Simulation summary

We ran DFT (r2SCAN) on Ru2Co5 (R-3m, rhombohedral) and found that its density of states within about 0.2 eV of the Fermi level is 0.931 states/eV per atom, its spin polarisation near the Fermi level is -42.15 % and its largest spin moment on one atom is 1.977 μB.
We ran r2SCAN+rVV10 on Sb_Pb in PbCd3SSe3 (Pmm2, orthorhombic) (site fraction 1/4) (remark: doubtful: it includes the strain energy of another functional's geometry) and found that its substitution energy is 1.13 eV.
When the (100) surface of Ag2ZnIn (I4/mmm) (8.3 Å film) is calculated with GAM, the work function is 4.10 eV.
We ran r2SCAN+D3(BJ)-ATM on B_C (site 2 of 3) in GeSi5C5Sn (P3, trigonal) (site fraction 1/30) (remark: doubtful: it includes the strain energy of another functional's geometry) and found that its substitution energy is 1.21 eV.
We ran DFT (LDA) on ZrNbRu2 (P4/mmm, tetragonal) and found that its density of states within about 0.4 eV of the Fermi level is 1.010 states/eV per atom.
Measurements on bulk Al2O3 (α, R-3c) find a band gap of 8.8 eV (300 K). When the (010) Al2O3 surface (C2/c, monoclinic) (11.5 Å slab) is calculated with sX-LDA, the calculated smallest direct gap is 5.010 eV.
When V_La^0 in LaBrI2 (P2_1/m, monoclinic) (32-atom host supercell) is calculated with hybrid DFT (HSE06), the calculated widest gap near the Fermi level is 2.579 eV, the calculated gap between filled and empty levels is 0.056 eV, the net spin moment of the cell is 3 μB and the largest spin moment on one atom is 0.452 μB.
We ran DFT (r2SCAN) on Pd4NiAl5 (P4/mmm, tetragonal) and found that its density of states within about 0.2 eV of the Fermi level is 0.311 states/eV per atom.
When the (311) surface of PtGe2 (Fm-3m) (9.0 Å film) is calculated with DFT (r2SCAN), the mean distance to the nearest neighbour is 2.533 Å, the distance between the film's outermost nuclei is 7.899 Å and the shortest distance between two atoms is 2.442 Å.
When Sr8Bi3SbO2 (Amm2, orthorhombic) is calculated with DFT-PBEsol, the hole mass (harmonic mean over directions) is 0.205 m_e.
When V_Fe^0 (site 1 of 6) in Fe14GaGe (Cmmm, orthorhombic) (vs. pure elements, 32 atoms/cell) is calculated with r2SCAN+rVV10, the defect formation energy is 2.18 eV.
When a neutral Ta-on-Cr antisite in Ta2CrFe3 (R-3m) (24-atom cell, from the pure elements) is calculated with PET-OMat-S (machine-learned potential), the defect formation energy is 0.49 eV.
We ran PBEsol+DMFT on Ge_Ga in MnRuCoGa (F-43m, cubic) (site fraction 1/8) and found that its largest lasting moment of a d shell in the paramagnet is 3.465 μB and its largest instantaneous moment of a d shell is 3.651 μB.
When a (100)-oriented film of La2IrGe (ca. 11 Å thick, in the ordered crystal's own setting, outermost La sites occupied by Sc) is calculated with DFT (r2SCAN), the work function is 3.42 eV.
We ran DFT (r2SCAN) on half-Heusler HfRhAs (F-43m) and found that its lattice constant a is 6.037 Å, its density is 10.76 g/cm³, its mean distance to the nearest neighbour is 2.614 Å and its mean distance from Rh to its 8 nearest neighbours is 2.614 Å.
When Au_Co (6-fold site) in Hf4Co7Si6 (Im-3m, cubic) (site fraction 1/14) is calculated with DFT (LDA), the density of states within about 0.4 eV of the Fermi level is 0.566 states/eV per atom.
When P_O (2-fold site) in RbIO3 (Pmn2_1, orthorhombic) (site fraction 1/24) is calculated with DFT-PBEsol, the substitution energy is 4.90 eV.
We ran SevenNet-0 (machine-learned potential) on the (11-20) surface of PbSnO3 (R-3) (8.2 Å film) and found that its surface energy is 0.54 J/m².
When a neutral Rh vacancy (site 1 of 3) in Rh5Sn (Cmmm) (36-atom cell, Rh-rich) is calculated with MACE-MPA-0 (machine-learned potential), the defect formation energy is 0.81 eV.
We ran hybrid DFT (HSE06) on Sc2MoMn (P4mm, tetragonal) (remark: doubtful: it includes the strain energy of another functional's geometry) and found that its energy of formation is 0.46 eV per atom.
When NbGa5Se9 (P1) (middle pair) is calculated with hybrid DFT (HSE06), the lattice constant a is 8.914 Å, the lattice constant b is 8.914 Å, the lattice constant c is 10.94 Å and the shortest distance between the two Nb atoms is 5.468 Å.
We ran DFT (r2SCAN) on the (110) Y4RuPt3 surface (P4/mmm, tetragonal) (4.8 Å slab) and found that its density of states within about 0.2 eV of the Fermi level is 0.670 states/eV per atom.
When V_In^0 (site 3 of 3) in In3Ga5As8 (P1, triclinic) (32-atom host supercell) is calculated with DFT-PBEsol, the calculated gap between filled and empty levels is 0.000 eV.
We ran DFT-PBEsol on the (100) MgZnO2 surface (Pmma, orthorhombic) (14.8 Å slab) and found that its ionization potential is 5.20 eV.